{"formula": "Hf₃S₂SeTe₃", "sg": "R3, #146", "case": "(0001) biaxial strain, ε = -1%", "xc": "r2SCAN+D3(BJ)", "calculated bandgap energy [eV]": 0.00}
{"formula": "SiSe₂F₅", "sg": "C2/m, #12", "case": "+0.75% shear, axes [100] and [010]", "xc": "r2SCAN+D3(BJ)", "calculated bandgap energy [eV]": 0.00}
{"formula": "Y₂Ir₂Li", "sg": "Immm, #71", "xc": "DFT-r2SCAN", "calculated bandgap energy [eV]": 0.00}
{"formula": "TaNb3AsSb3", "sg": "Pmm2", "xc": "rev-vdW-DF2", "calculated bandgap energy [eV]": 0.00}